First-principles data

[BEEF-vdW] Ni2Pd (P-3m1): density of states within about 0.2 eV of the Fermi level = 1.686 states/eV per atom, mean Fermi velocity = 2.419 10⁵ m/s, spin polarisation near the Fermi level = -78.99 %, largest spin moment on one atom = 0.755 μB
[SCAN+rVV10] Cr2Sc2CSi2 (C2/m), at 8 GPa: density of states within about 0.2 eV of the Fermi level = 0.319 states/eV per atom
[optPBE-vdW] RhAu (I41/amd), on the lattice of RhNi: density of states within about 0.2 eV of the Fermi level = 1.454 states/eV per atom, mean Fermi velocity = 2.987 10⁵ m/s
[DFT-r2SCAN] Ni4VHfSi4 (Cmmm) (remark: doubtful: a missing or small moment may come from starting with too little spin, or none): density of states within about 0.2 eV of the Fermi level = 0.639 states/eV per atom
[WC] Zn3Li4 (I4/mmm): density of states within about 0.2 eV of the Fermi level = 0.304 states/eV per atom
[DFT-PBEsol] SnCuPd2 (Fm-3m): density of states within about 0.2 eV of the Fermi level = 0.389 states/eV per atom, mean Fermi velocity = 8.998 10⁵ m/s
[PBEsol+SOC] V2U (P6/mmm): density of states within about 0.2 eV of the Fermi level = 2.340 states/eV per atom
[DFT-PBEsol] Ti4RuCo4Ni (P4/mmm): density of states within about 0.2 eV of the Fermi level = 0.973 states/eV per atom
[rSCAN] ordered CaAl1.5Ga2.5 (Amm2), +2% biaxial strain in the (010) plane: density of states within about 0.2 eV of the Fermi level = 0.207 states/eV per atom
[DFT-r2SCAN] V5Al2C3 (R-3m), +1.5% shear strain between [1-100] and [11-20]: density of states within about 0.2 eV of the Fermi level = 0.502 states/eV per atom, energy relative to the unstrained cell = 1.214 meV/atom, shear stress = 2.288 GPa
[DFT-HSE06] Zr3TiC2Pb2 (P3m1): density of states within about 0.2 eV of the Fermi level = 0.370 states/eV per atom, shear modulus (Hill average) = 84.94 GPa, Young's modulus (Hill average) = 210.2 GPa, elastic constant C11 = 251.7 GPa, elastic constant C12 = 81.30 GPa, elastic constant C13 = 71.59 GPa
[DFT (LDA)] Ru4MoTi5 (P4/mmm): density of states within about 0.2 eV of the Fermi level = 0.557 states/eV per atom
[DFT-HSE06] Al3BN3Sb (Amm2): density of states within about 0.2 eV of the Fermi level = 0.109 states/eV per atom
[BLYP] TiC (P6_3/mmc): density of states within about 0.2 eV of the Fermi level = 0.268 states/eV per atom, mean Fermi velocity = 4.036 10⁵ m/s, shear modulus (Hill average) = 126.5 GPa, Young's modulus (Hill average) = 315.5 GPa, energy relative to the rocksalt structure = 404.7 meV/atom, Poisson's ratio (Hill average) = 0.247 [experimental value: TiC (Fm-3m): shear modulus = 186 GPa (single crystal, 298 K, carbon-deficient, C/Ti 0.91), Young's modulus = 462 GPa (5% porosity), Poisson's ratio = 0.19 (bulk value)]
[DFT-PBEsol] In8Ag (I4/mmm): density of states within about 0.2 eV of the Fermi level = 0.440 states/eV per atom
[DFT-PBEsol] CuPb2O2ClBr (I4mm): density of states within about 0.2 eV of the Fermi level = 0.161 states/eV per atom
[DFT-r2SCAN] Ag2CoLa4 (C2/m), at 6 GPa: density of states within about 0.2 eV of the Fermi level = 0.862 states/eV per atom
[DFT-PBEsol] Ru2B3 (P6_3/mmc), +1.12% shear strain between [11-20] and [0001]: density of states within about 0.2 eV of the Fermi level = 0.200 states/eV per atom, energy relative to the unstrained cell = 0.762 meV/atom, shear stress = 2.359 GPa
[HSEsol] Al2Cu2CoRu (Fmm2): density of states within about 0.2 eV of the Fermi level = 0.158 states/eV per atom, spin polarisation near the Fermi level = 15.65 %, largest spin moment on one atom = 2.145 μB
[WC] Au2Ta (Cmmm): density of states within about 0.2 eV of the Fermi level = 1.009 states/eV per atom
[DFT (LDA)] RuKF2Cl2 (P4/mmm): density of states within about 0.2 eV of the Fermi level = 0.603 states/eV per atom, spin polarisation near the Fermi level = -53.24 %, largest spin moment on one atom = 0.804 μB
[DFT-PBEsol] In3AgSb3 (I4mm), at 1.5 GPa: density of states within about 0.2 eV of the Fermi level = 0.484 states/eV per atom
[DFT-r2SCAN] Sr2Ag2PSb (P-6m2), +4.5% biaxial strain in the (10-10) plane: density of states within about 0.2 eV of the Fermi level = 0.034 states/eV per atom, energy relative to the unstrained cell = 28.00 meV/atom, mean in-plane stress, positive in tension = 3.594 GPa
[DFT (LDA)] W5Nb (C2/m): density of states within about 0.2 eV of the Fermi level = 0.407 states/eV per atom
[DFT-r2SCAN] LiMoPO (Pmma): density of states within about 0.2 eV of the Fermi level = 0.586 states/eV per atom
[DFT-r2SCAN] AlGeSb (P-3m1): density of states within about 0.2 eV of the Fermi level = 0.061 states/eV per atom
[r²SCAN+rVV10] Bi3S4 (C2/m): density of states within about 0.2 eV of the Fermi level = 0.257 states/eV per atom
[DFT-r2SCAN] Sn2Cu5Ag (Pmm2): density of states within about 0.2 eV of the Fermi level = 0.239 states/eV per atom
[MS2] MoV2TaO6 (R3), +1.6% biaxial strain in the (0001) plane: density of states within about 0.2 eV of the Fermi level = 0.638 states/eV per atom, spin polarisation near the Fermi level = 16.12 %, largest spin moment on one atom = 1.872 μB
[BLYP] Pd3Ir4V (I4/mmm): density of states within about 0.2 eV of the Fermi level = 0.924 states/eV per atom
[HSE12] WC-type NbN, +2.25% shear strain between [1-100] and [0001]: density of states within about 0.2 eV of the Fermi level = 0.021 states/eV per atom
[DFT-r2SCAN] La3ScBiSb3 (Amm2): density of states within about 0.2 eV of the Fermi level = 0.103 states/eV per atom